DFT results

FeCoGaGe (P4/nmm), 1 + 1 superlattice | DFT-LDA (remark: doubtful: it includes the strain energy of another functional's geometry) | energy of formation: -0.27 eV per atom
NiPtAu2Ag4 (Pc), 2 + 2 superlattice | EAM (force field) | shear modulus (Hill average): 38.42 GPa | Young's modulus (Hill average): 104.8 GPa | Poisson's ratio (Hill average): 0.364 | longitudinal speed of sound in a polycrystal: 3.570 km/s | transverse speed of sound in a polycrystal: 1.652 km/s | elastic Debye temperature: 220.2 K
Hf2AgN (P63/mmc) | DFT-LDA | energy of formation: -1.23 eV per atom
YLuBiO2 (Cmmm), 1 + 1 superlattice | LAK | volume: 20.5 Å³ per atom
FeIr4ZnGa2 (P4/mmm) | DFT-LDA | volume: 13.1 Å³ per atom
TaNbNi3 (P4mm), 1 + 1 superlattice | r2SCAN meta-GGA | density: 11.06 g/cm³ | mean distance to the nearest neighbour: 2.580 Å | lattice constant a: 3.152 Å | lattice constant c: 13.60 Å | mean distance from Ta to its 10 nearest neighbours: 2.675 Å | mean distance from Nb to its 10 nearest neighbours: 2.678 Å
Te2As2S, 2D sheet | sX-LDA | electron affinity: 4.19 eV
Ba2Mg2BiSbH2 (P4mm), 1 + 1 superlattice | DD-r2SCANH | computed band gap: 1.51 eV
ZrRu2SiGe (Pmmn), 2 + 2 superlattice | r2SCAN meta-GGA | energy of formation: -0.67 eV per atom
ordered Zn0.5Cd0.5CN2 (R-3m), 2 + 2 superlattice | HSE03 | computed band gap: 3.28 eV
Nb2Co2Ga (P4/mbm) | N12 (remark: doubtful: it includes the strain energy of another functional's geometry) | energy of formation: -0.34 eV per atom
Rh2Cu3Ni3 (Pmmn), 2 + 2 superlattice | DFT (PBEsol) | density of states within about 0.4 eV of the Fermi level: 1.347 states/eV per atom | spin polarisation near the Fermi level: -21.62 % | largest spin moment on one atom: 0.524 μB